When orthorhombic CaCoO2 (space group Cmmm) is calculated with r2SCAN, the mass density is 4.449 g/cm³, the average nearest-neighbor distance ⟨dNN⟩ is 2.076 Å, the unit-cell edge length a is 6.690 Å, the length of lattice vector b is 9.178 Å, the lattice constant c is 3.186 Å and the average distance from Co to its 2 nearest neighbors is 1.994 Å.
When Sc4RuCo (space group I422) is calculated with PBEsol, the enthalpy of formation is -0.34 eV/atom.
We ran SevenNet-l3i5 (machine-learned potential) on BaPtO3 (space group P63mc) and found that its arithmetic mean of the Voigt and Reuss shear moduli is 22.16 GPa, its isotropic Young's modulus in the Voigt–Reuss–Hill (VRH) scheme is 59.44 GPa, its stiffness matrix element C11 is 93.15 GPa, its stiffness matrix element C12 is 32.50 GPa, its stiffness matrix element C13 is 39.05 GPa and its stiffness matrix element C33 is 182.6 GPa.
We ran MS0 on a neutral Ca interstitial in Ca2Pt4Zn3Ga (space group P-4m2) (30-atom cell, from the pure elements) (remark: doubtful: it includes the strain energy of another functional's geometry) and found that its E_f is 2.46 eV.
We ran r2SCAN on ZnNbF6 (space group P312) and found that its unit-cell edge length a is 4.958 Å, its lattice constant c is 4.796 Å, its mass density is 4.428 g/cm³, its average nearest-neighbor distance ⟨dNN⟩ is 1.990 Å and its shortest interatomic contact is 1.985 Å.
When tetragonal Ir3Co4 (space group I4/mmm) is calculated with PET-OMat-S (machine-learned potential), the enthalpy of formation is 0.06 eV/atom.
We ran optB88-vdW on Sr-site Rb (RbSr) in orthorhombic SrCuO2 (1 in 8) (remark: doubtful: it includes the strain energy of another functional's geometry) and found that its substitutional energy is 3.27 eV.
When tetragonal Al (space group I4/mmm) is calculated with SCAN, the DOS within ~0.4 eV of EF is 0.387 states/eV per atom.
When orthorhombic Fe2Rh2Pt5 (space group Fmmm) is calculated with PBEsol+DMFT, the calculated bandgap is 0.00 eV.
We ran PBEsol on the monoclinic CaLaCuTe3(010) surface (space group P2_1/m) (8.6 Å film) and found that its EA is 3.41 eV.
When Mn2Au3Al (space group P4mm) is calculated with MS-PBEl, the total magnetic moment per atom is 1.44 μ_B/atom.
When the tetragonal CaPd2SiP(100) surface (space group I4mm) (4.1 Å film) is calculated with LDA (remark: doubtful), the work function is 4.11 eV.
When the neutral Ne interstitial (Ne_{i}) in tetragonal ZrWO4 (space group I4_1/amd) (24-atom cell, from the pure elements) is calculated with r2SCAN, the E_f is 3.51 eV.
When a neutral vacant Ge site (VGe) (site 2 of 3) in monoclinic ordered Sn0.4Ge0.6S0.2Se0.8 (space group Cm) (30-atom cell, from the pure elements) is calculated with PBEsol, the E_f is 0.48 eV.
When monoclinic V2MnBr6 (space group C2/m) is calculated with rVV10 (remark: not the ground state), the arithmetic mean of the Voigt and Reuss shear moduli is 12.85 GPa, the isotropic Young's modulus in the Voigt–Reuss–Hill (VRH) scheme is 33.07 GPa, the maximum local spin moment is 4.536 Bohr magnetons and the polycrystalline Poisson's ratio ν (Hill average) is 0.286.
When a neutral In-on-As antisite (InAs) (site 2 of 4) in monoclinic ordered In0.2Ga0.8As0.8Sb0.2 (space group Cm) (30-atom cell, from the pure elements) is calculated with PET-OMat-S (machine-learned potential), the E_f is 1.96 eV.
We ran PBEsol on a neutral vacant Zr site (VZr) (12-fold site) in trigonal Zr6PdTe2 (space group P31m) (27-atom cell, from the pure elements) and found that its E_f is 2.13 eV.
When Si-site Cu (CuSi) in tetragonal Sr2Ir2GaSi (space group P4mm) (1 in 4) is calculated with vdW-DF2, the DOS within ~0.4 eV of EF is 0.417 states/eV per atom.
We ran PBEsol on orthorhombic MgCd2STe2 (space group Immm) and found that its B0 is 61 GPa.
We ran r2SCAN+D4 on a neutral S-on-P antisite in a sheet of AlPSiS (48-atom cell) (remark: doubtful) and found that its EA is 4.33 eV.
When the hexagonal RbAlPH(11-20) surface (space group P6_3mc) (9.9 Å film) is calculated with HLE17, the EA is 1.93 eV.
We ran HSE06 on the orthorhombic TlFeBr3(010) surface (space group Pnma) (5.7 Å film) and found that its total magnetic moment per atom is 0.80 μ_B/atom.
We ran MACE-MPA-0+D3(BJ) (machine-learned potential) on tetragonal ordered Mg0.5Zn0.5Ge0.5Si0.5As2 (space group I-4) and found that its volume per atom is 23.0 Å^3/atom.
We ran r2SCAN on Ni-site Fe (FeNi) in tetragonal Sc3PdNi2 (space group P4/mmm) (1 in 8) and found that its unit-cell edge length a is 3.177 Å, its lattice constant c is 9.674 Å, its mean distance between the dopant and its 8 nearest neighbours is 2.720 Å and its volume change per atom is -0.413 %.
When Zn4SeSTe2 (space group I-4) is calculated with PET-MAD-S 1.6+D3(BJ) (machine-learned potential), the B0 is 58 GPa.
When the hexagonal Mg3Y3CuZn2(10-10) surface (space group P-62m) (19.2 Å film) is calculated with r2SCAN, the average nearest-neighbor distance ⟨dNN⟩ is 2.854 Å, the film thickness t from the outermost nuclear positions is 17.86 Å and the shortest interatomic contact is 2.712 Å.
We ran PBEsol on rhombohedral Ti4BiSb3 (space group R3) and found that its enthalpy of formation is -0.48 eV/atom.
We ran HSE06@PBE on the rhombohedral ordered Cd0.5Hg0.5S(11-20) surface (space group R3m) (8.3 Å film) and found that its calculated bandgap is 1.97 eV.
When tetragonal MgRuGa (space group I4mm) is calculated with r2SCAN, the volume per atom is 15.3 Å^3/atom.
When the rhombohedral Co5NiCu(11-20) surface (space group R3m) (4.9 Å film) is calculated with r2SCAN, the DOS within ~0.2 eV of EF is 0.774 states/eV per atom, the spin polarization near the Fermi level is -59.87 % and the maximum local spin moment is 2.123 Bohr magnetons.
We ran r2SCAN+D3(BJ)-ATM on the (100) surface of Rh2PdSi2 (space group P4/mbm) (13.8 Å film) and found that its work function is 4.78 eV.
When a (110) film of InGaAs2 (about 8 Å thick) is calculated with LDA, the ionization energy is 5.01 eV.